{"compound": "brookite titania", "method": "PBE", "maximum distance from O to its first-shell neighbors [Å]": 2.093}